PBE+D3(BJ) run on K2Se3 (potassium triselenide) (Cmc2_1) finished: mean electron effective mass = 0.60 electron masses
SevenNet-l3i5 (machine-learned potential) run on TiSe (P63/mmc), -2.4% biaxial strain in the (0001) plane finished: energy relative to the unstrained cell = 12.81 meV/atom, mean in-plane stress, positive in tension = -5.483 GPa